Simulation summary

formula	space group	functional	result
Br2NbSe2	P-1	AMSET without the carriers' screening of phonons (r2SCAN's bands fitted to HSE06's, with spin-orbit coupling)	relative contribution of polar optical phonons to hole scattering in the pure crystal at 600 K 92 %; AMSET p-type PF_best/PF_worst at 600 K and the optimal doping for the best axis 8.0; (S²σ)_max for hole doping along the highest-PF axis (AMSET, T = 600 K) 7.1 μW/(cm K²); electrical conductivity σ computed with AMSET for 10¹⁹ cm⁻³ hole doping at 600 K 4 S/cm; hole drift mobility μ computed using AMSET at a carrier density of 10¹⁹ cm⁻³ and 600 K 3 cm2/V·s
Cl6MnNb	R-3	r2SCAN+U	computed band-gap energy 0.46 eV